Computed values

In(C3H2O4)3³⁻ ion in water solution, octahedral, singlet, ligand bound by 6 carboxyl O; ligand, in any protonation state: malonate by B3LYP-D4/C-PCM with no outer waters → zero-point energy 426.2 kJ/mol, coordination number of In 6